Formula, Case, Method, d(H–Si) for the bond to the surface before the kick [angstrom], pre-kick Bader charge of the kicked H [e]
HCl-modified Si(100) (3.4 HCl nm⁻² added to the bare p(2×2) buckled-dimer surface), "recoil ejection of H from the surface, H knocked outward at 0° to the surface normal, starting 0.52 Å below the highest atom, 1 H-Si bond to the substrate, 1.18 nm² supercell at 0 K", r2SCAN meta-GGA, 1.49, -0.60